First-principles data

According to HSE06 hybrid DFT, orthorhombic PbZn2O3 [Immm] (pressure: 5 GPa) has a V/N of 12.2 A^3/atom. According to GGA-PBEsol, GaAl5P4As2 [Cm] (+1% biaxial strain in the (001) plane) has a computed minimum direct band gap of 1.427 eV. At the GGA-PBEsol level, trigonal InSbSSe2 [P3m1] (remark: doubtful: it includes the strain energy of another functional's geometry) shows an E_form of -0.40 eV atom⁻¹. At the rVV10 level, 1T-NbSe2 [P-3m1] shows an E_form of -0.78 eV atom⁻¹. At the PET-OMAD-S (machine-learned potential) level, rhombohedral HgCd3Se2Te2 [R3m] (under biaxial strain of -3% in the (10-10) plane, other dimensions fixed) shows an E_strained − E_unstrained of 18.79 meV/atom and an average in-plane stress (tensile positive) of -3.409 GPa. According to r2SCAN meta-GGA, orthorhombic Au4CdHgBr8 [Amm2] has a reflectivity at 589 nm of 15.71 %, a refractive index at 589 nm of 2.313, an Im(ñ) at 589 nm of 0.016, a refractive index at 193 nm of 1.697 and an Im(ñ) at 193 nm of 1.351. According to PBEsol+DMFT, tetragonal Rh5Pt4 [I4/mmm] has a maximum PM-phase persistent d-shell moment of 0.204 μ_B, a max. d-shell μ_inst of 1.315 μ_B and a mass enhancement m*/m of 1.182. According to GGA-PBEsol, CuAu-ordered InGaP2 ((001) plane strained biaxially by +2.4%) has a strain perpendicular to the (001) plane of -2.447 %.